Simulation summary

Crystal  System  Functional  Remark  Result
α-cristobalite SiO2 (101) with 4.9 Q3 silanols/nm², after 4.9 HCl/nm² was added  one impact of a neutral 25 eV Ar atom, along the surface normal, aiming point 0.1 Å from the uppermost Si atom, trajectory missing Cl 2.3 Å above the top by 1.42 Å and H 0.8 Å above the top by 0.07 Å, 0 K slab  r²SCAN  not checked against measurements; one trajectory, not a mean  permanent energy change of the relaxed substrate and any sputtered or scattered species at rest, referenced to the unbombarded substrate and free projectile 1.02 eV
Ba,W co-doped antipolar orthorhombic Pbca HfO2 with 6.25% Ba and 6.25% W on the cation sites  0 GPa, Hf28Ba2W2O64 quasirandom supercell, single configuration  r²SCAN+rVV10  -  ECN of O 3.2; average bond length of O 2.119 Å